{"formula": "tetragonal BaCo2Ga2", "sg": "I4/mmm, No. 139", "xc": "PET-OMat-S (machine-learned potential)", "volume [Å^3/atom]": 20.6}
{"formula": "tetragonal FeCo2Ge", "sg": "P4/mmm, No. 123", "case": "-0.8% biaxial strain in the (001) plane", "xc": "TM", "electronic density of states near the Fermi level (within about 0.2 eV) [states/eV per atom]": 0.501, "average Fermi velocity [10⁵ m/s]": 3.647, "spin polarization near the Fermi level [%]": -21.92, "highest spin magnetic moment among all atomic sites [μB]": 2.744}
{"formula": "cubic LaPd5", "sg": "F-43m, No. 216", "case": "on the lattice of LaCu5", "xc": "SevenNet-0 (machine-learned potential)", "Voigt–Reuss–Hill shear modulus [GPa]": 61.34, "E_VRH [GPa]": 170.7, "C11 [GPa]": 311.9, "C12 [GPa]": 237.9, "C44 [GPa]": 86.04, "polycrystalline Poisson's ratio ν (Hill average)": 0.392}
{"formula": "tetragonal Co4PtPd2Ni3", "sg": "P4mm, No. 99", "xc": "PBEsol", "electronic density of states near the Fermi level (within about 0.2 eV) [states/eV per atom]": 1.312, "spin polarization near the Fermi level [%]": -70.23, "highest spin magnetic moment among all atomic sites [μB]": 1.865}
{"formula": "orthorhombic Mo2IrAg2Pt3", "sg": "Pmm2, No. 25", "xc": "v2-sregTM", "electronic density of states near the Fermi level (within about 0.2 eV) [states/eV per atom]": 0.946}
{"formula": "cubic SiN2", "sg": "Pa-3, No. 205", "xc": "PET-OMAD-S+D3(BJ) (machine-learned potential)", "volume [Å^3/atom]": 7.2}
{"formula": "rhombohedral Ti3TaCu3", "sg": "R3m, No. 160", "xc": "r2SCAN", "crystallographic density D_x [g/cm^3]": 7.976, "mean distance to the closest neighbouring atom [Å]": 2.649, "lattice parameter a [Å]": 2.859, "lattice parameter c [Å]": 45.45, "Ta-site bond length averaged over the 12 nearest neighbours [Å]": 2.903}
{"formula": "orthorhombic Co3PdMn2", "sg": "Amm2, No. 38", "xc": "HSE06", "calculated electronic band gap [eV]": 0.00}